DFT results

At the one-shot HSE06 on r2SCAN+rVV10 orbitals and geometries level, an isolated slab with 6 metal-atom layers built from bulk P21/c Hf$_{0.5}$Zr$_{0.5}$O$_2$ in the (001) orientation (alternating Hf/Zr planes, 1 extra O in peroxide form per face per 27 Å² cell) (remark: not checked against measurements; the k-mesh can miss a band edge) shows an E$_{vac}$ − E$_{VBM}$ at the surface with the higher E$_{vac}$ of 8.01 eV, an IP (surface with the lower vacuum level) of 7.67 eV, an E$_{vac}$ − E$_{CBM}$ at the surface with the higher vacuum level of 2.94 eV, a χ (surface with lower E$_{vac}$) of 2.60 eV and a calculated band-gap energy (counting any surface states) of 5.07 eV.